Computed values

[RPBE//rev-vdW-DF2] splitting of surface-bound Mo(N(CH3)2)4 into the adsorbates Mo(CH3NCH2)(N(CH3)2)3 and H on the (110) face of molybdenum carrying 9.1 preadsorbed carbon atoms per nm², in-plane cell area 1.75 nm² (remark: the layer has a lower arrangement that the search missed; the surface itself rearranges; counts from the reactant's rearranged layer; may include a further rebuilding of the surface; the clean surface's value is doubtful; the clean surface's cell may differ in width): difference in gas-referenced transition-state energy between the covered and clean surfaces (covered − clean) = -0.38 eV
[RPBE//rev-vdW-DF2] surface reaction O2(ad) → 2 O(ad) on Ru(10-15) with coadsorbed C2H5 (5.9 nm⁻²), in-plane cell area 1.35 nm² (remark: the layer has a lower arrangement that the search missed; the layer rearranges into a higher form than its reference, and a lower one may exist; the search may have missed a lower arrangement of the layer): difference in gas-referenced transition-state energy between the covered and clean surfaces (covered − clean) = 1.51 eV